Simulation summary

Within phonons alone in r2SCAN, at 300 K, NiZnAl4 (P4/nbm) (spin-orbit: if heavy) is found to have a phonon-limited electrical resistivity at 300 K (r2SCAN, including any spin-orbit correction) of 9.98 uOhm cm and an electron mean free path λ at 300 K (r2SCAN, with any SOC correction) of 10.4 nm.
Within phonons alone in r2SCAN, at 300 K, Zr2Si (I4/mcm) (spin-orbit: if heavy) is found to have a phonon-limited electrical resistivity at 300 K (r2SCAN, including any spin-orbit correction) of 20.45 uOhm cm and an electron mean free path λ at 300 K (r2SCAN, with any SOC correction) of 9.9 nm.
ScTi2B2N2 (R-3m) (spin-orbit: if heavy) was studied in phonons alone in r2SCAN, at 300 K, where its phonon-limited electrical resistivity at 300 K (r2SCAN, including any spin-orbit correction) equals 21.47 uOhm cm and its electron mean free path λ at 300 K (r2SCAN, with any SOC correction) equals 10.3 nm.
Within phonons alone in r2SCAN, at 300 K, CaNiAl4Ge2 (R-3m) (spin-orbit: if heavy) is found to have a phonon-limited electrical resistivity at 300 K (r2SCAN, including any spin-orbit correction) of 26.94 uOhm cm and an electron mean free path λ at 300 K (r2SCAN, with any SOC correction) of 7.6 nm.
Within phonons alone in r2SCAN, at 300 K, Ti2B2N (R-3m) (spin-orbit: if heavy) is found to have a phonon-limited electrical resistivity at 300 K (r2SCAN, including any spin-orbit correction) of 17.07 uOhm cm and an electron mean free path λ at 300 K (r2SCAN, with any SOC correction) of 6.0 nm.
Within the Boltzmann equation for a metal (on r2SCAN's electron-phonon coupling, with PBEsol's spin-orbit correction), Mg4IrPd (I422) (spin-orbit: if heavy) is found to have a phonon-limited electrical resistivity at 300 K (r2SCAN, including any spin-orbit correction) of 8.00 uOhm cm, a minimum over directions of the phonon-limited resistivity ρ at 300 K (r2SCAN, with SOC correction if any) of 6.50 uOhm cm, a ratio of worst-direction to best-direction resistivity in r2SCAN, after any SOC correction of 2.29, an electron mean free path λ at 300 K (r2SCAN, with any SOC correction) of 18.2 nm, a r2SCAN Drude scattering time τ of electrons at 300 K, including any SOC correction of 20.9 fs and an electrical resistivity of a square nanowire 8 nm wide at 300 K (r2SCAN, with any SOC correction) of 23.8 uOhm cm.
Within phonons alone in r2SCAN, at 300 K, Nb2Zn3Al3 (Pmmm) (spin-orbit: if heavy) is found to have a phonon-limited electrical resistivity at 300 K (r2SCAN, including any spin-orbit correction) of 11.68 uOhm cm and an electron mean free path λ at 300 K (r2SCAN, with any SOC correction) of 15.6 nm.
K2BaTe (I4/mmm) (spin-orbit: if heavy) was studied in the Boltzmann equation for a metal (on r2SCAN's electron-phonon coupling, with PBEsol's spin-orbit correction), where its phonon-limited electrical resistivity at 300 K (r2SCAN, including any spin-orbit correction) equals 19.42 uOhm cm, its electrical resistivity due to phonon scattering at 300 K along the least resistive direction equals 13.02 uOhm cm, its ρ_max/ρ_min over crystal directions equals 89.67, its electron mean free path λ at 300 K (r2SCAN, with any SOC correction) equals 23.8 nm, its r2SCAN Drude scattering time τ of electrons at 300 K, including any SOC correction equals 43.8 fs and its electrical resistivity of a square nanowire 8 nm wide at 300 K (r2SCAN, with any SOC correction) equals 41.7 uOhm cm.
Within the Boltzmann equation for a metal (on r2SCAN's electron-phonon coupling, with PBEsol's spin-orbit correction), PtTe2 (P-3m1) (spin-orbit: if heavy) is found to have a phonon-limited electrical resistivity at 300 K (r2SCAN, including any spin-orbit correction) of 38.22 uOhm cm, an electrical resistivity due to phonon scattering at 300 K along the least resistive direction of 38.10 uOhm cm, a ρ_max/ρ_min over crystal directions of 1.00, an electron mean free path λ at 300 K (r2SCAN, with any SOC correction) of 7.5 nm, a r2SCAN Drude scattering time τ of electrons at 300 K, including any SOC correction of 11.2 fs and an electrical resistivity of a square nanowire 8 nm wide at 300 K (r2SCAN, with any SOC correction) of 67.3 uOhm cm.
Within the Boltzmann equation for a metal (on r2SCAN's electron-phonon coupling, with PBEsol's spin-orbit correction), TiSiTe (P4/nmm) (spin-orbit: if heavy) (remark: relaxed again to a c axis 8% longer than its try's) is found to have a phonon-limited electrical resistivity at 300 K (r2SCAN, including any spin-orbit correction) of 21.56 uOhm cm and an electron mean free path λ at 300 K (r2SCAN, with any SOC correction) of 13.1 nm.
Within the Boltzmann equation for a metal (on r2SCAN's electron-phonon coupling, with PBEsol's spin-orbit correction), Y3Pd7Au2 (Cmmm) (spin-orbit: if heavy) is found to have a phonon-limited electrical resistivity at 300 K (r2SCAN, including any spin-orbit correction) of 6.62 uOhm cm, a minimum over directions of the phonon-limited resistivity ρ at 300 K (r2SCAN, with SOC correction if any) of 5.82 uOhm cm, a ratio of worst-direction to best-direction resistivity in r2SCAN, after any SOC correction of 1.25, an electron mean free path λ at 300 K (r2SCAN, with any SOC correction) of 52.0 nm, a r2SCAN Drude scattering time τ of electrons at 300 K, including any SOC correction of 60.8 fs and an electrical resistivity of a square nanowire 8 nm wide at 300 K (r2SCAN, with any SOC correction) of 23.6 uOhm cm.
Within phonons alone in r2SCAN, at 300 K, ordered NiIn0.5Ga0.5 (P63/mmc) (spin-orbit: if heavy) is found to have a phonon-limited electrical resistivity at 300 K (r2SCAN, including any spin-orbit correction) of 7.01 uOhm cm and an electron mean free path λ at 300 K (r2SCAN, with any SOC correction) of 14.3 nm.
Within the Boltzmann equation for a metal (on r2SCAN's electron-phonon coupling, with PBEsol's spin-orbit correction), ScTaCN (P4/mmm) (spin-orbit: if heavy) is found to have a phonon-limited electrical resistivity at 300 K (r2SCAN, including any spin-orbit correction) of 16.48 uOhm cm, an electrical resistivity due to phonon scattering at 300 K along the least resistive direction of 13.82 uOhm cm, a ρ_max/ρ_min over crystal directions of 1.32, an electron mean free path λ at 300 K (r2SCAN, with any SOC correction) of 7.0 nm, a r2SCAN Drude scattering time τ of electrons at 300 K, including any SOC correction of 7.7 fs and an electrical resistivity of a square nanowire 8 nm wide at 300 K (r2SCAN, with any SOC correction) of 20.4 uOhm cm.
Within the Boltzmann equation for a metal (on r2SCAN's electron-phonon coupling, with PBEsol's spin-orbit correction), K7Sr2Te3 (P-3m1) (spin-orbit: if heavy) is found to have a phonon-limited electrical resistivity at 300 K (r2SCAN, including any spin-orbit correction) of 13.93 uOhm cm, an electrical resistivity due to phonon scattering at 300 K along the least resistive direction of 9.31 uOhm cm, a ρ_max/ρ_min over crystal directions of 189.33, an electron mean free path λ at 300 K (r2SCAN, with any SOC correction) of 30.6 nm, a r2SCAN Drude scattering time τ of electrons at 300 K, including any SOC correction of 55.0 fs and an electrical resistivity of a square nanowire 8 nm wide at 300 K (r2SCAN, with any SOC correction) of 33.0 uOhm cm.
Pd5Cu2In2 (P42/mnm) (spin-orbit: if heavy) was studied in phonons alone in r2SCAN, at 300 K, where its phonon-limited electrical resistivity at 300 K (r2SCAN, including any spin-orbit correction) equals 6.44 uOhm cm and its electron mean free path λ at 300 K (r2SCAN, with any SOC correction) equals 21.2 nm.
Within phonons alone in r2SCAN, at 300 K, Ti4In2CN (P-3m1) (spin-orbit: if heavy) is found to have a phonon-limited electrical resistivity at 300 K (r2SCAN, including any spin-orbit correction) of 25.50 uOhm cm and an electron mean free path λ at 300 K (r2SCAN, with any SOC correction) of 10.8 nm.
Within phonons alone in r2SCAN, at 300 K, K2Sc2Se3 (R-3m) (spin-orbit: if heavy) is found to have a phonon-limited electrical resistivity at 300 K (r2SCAN, including any spin-orbit correction) of 25.45 uOhm cm and an electron mean free path λ at 300 K (r2SCAN, with any SOC correction) of 27.3 nm.
Within phonons alone in r2SCAN, at 300 K, Ti2GaB2 (P-6m2) (spin-orbit: if heavy) is found to have a phonon-limited electrical resistivity at 300 K (r2SCAN, including any spin-orbit correction) of 18.16 uOhm cm and an electron mean free path λ at 300 K (r2SCAN, with any SOC correction) of 9.6 nm.
CsSc4SbS4 (P-6m2) (spin-orbit: if heavy) was studied in the Boltzmann equation for a metal (on r2SCAN's electron-phonon coupling, with PBEsol's spin-orbit correction), where its phonon-limited electrical resistivity at 300 K (r2SCAN, including any spin-orbit correction) equals 63.42 uOhm cm, its electrical resistivity due to phonon scattering at 300 K along the least resistive direction equals 42.59 uOhm cm, its ρ_max/ρ_min over crystal directions equals 67.31, its electron mean free path λ at 300 K (r2SCAN, with any SOC correction) equals 4.0 nm, its r2SCAN Drude scattering time τ of electrons at 300 K, including any SOC correction equals 9.3 fs and its electrical resistivity of a square nanowire 8 nm wide at 300 K (r2SCAN, with any SOC correction) equals 54.8 uOhm cm.
Sc2SbTe (P63/mmc) (spin-orbit: if heavy) was studied in the Boltzmann equation for a metal (on r2SCAN's electron-phonon coupling, with PBEsol's spin-orbit correction), where its phonon-limited electrical resistivity at 300 K (r2SCAN, including any spin-orbit correction) equals 34.36 uOhm cm, its electrical resistivity due to phonon scattering at 300 K along the least resistive direction equals 27.13 uOhm cm, its ρ_max/ρ_min over crystal directions equals 2.71, its electron mean free path λ at 300 K (r2SCAN, with any SOC correction) equals 6.1 nm, its r2SCAN Drude scattering time τ of electrons at 300 K, including any SOC correction equals 14.1 fs and its electrical resistivity of a square nanowire 8 nm wide at 300 K (r2SCAN, with any SOC correction) equals 41.7 uOhm cm.
NbBeB (P63/mmc) (spin-orbit: if heavy) was studied in phonons alone in r2SCAN, at 300 K, where its phonon-limited electrical resistivity at 300 K (r2SCAN, including any spin-orbit correction) equals 11.63 uOhm cm and its electron mean free path λ at 300 K (r2SCAN, with any SOC correction) equals 31.3 nm.
Within phonons alone in r2SCAN, at 300 K, NiP3 (Im-3) (spin-orbit: if heavy) is found to have a phonon-limited electrical resistivity at 300 K (r2SCAN, including any spin-orbit correction) of 65.44 uOhm cm and an electron mean free path λ at 300 K (r2SCAN, with any SOC correction) of 3.8 nm.
Within phonons alone in r2SCAN, at 300 K, Ti4AlSiN2 (Pmmn) (spin-orbit: if heavy) is found to have a phonon-limited electrical resistivity at 300 K (r2SCAN, including any spin-orbit correction) of 17.33 uOhm cm and an electron mean free path λ at 300 K (r2SCAN, with any SOC correction) of 8.8 nm.
Within the Boltzmann equation for a metal (on r2SCAN's electron-phonon coupling, with PBEsol's spin-orbit correction), In2AsTe (R-3m) (spin-orbit: if heavy) is found to have a phonon-limited electrical resistivity at 300 K (r2SCAN, including any spin-orbit correction) of 12.26 uOhm cm, a minimum over directions of the phonon-limited resistivity ρ at 300 K (r2SCAN, with SOC correction if any) of 11.66 uOhm cm, a ratio of worst-direction to best-direction resistivity in r2SCAN, after any SOC correction of 1.17, an electron mean free path λ at 300 K (r2SCAN, with any SOC correction) of 16.0 nm, a r2SCAN Drude scattering time τ of electrons at 300 K, including any SOC correction of 11.8 fs and an electrical resistivity of a square nanowire 8 nm wide at 300 K (r2SCAN, with any SOC correction) of 35.2 uOhm cm.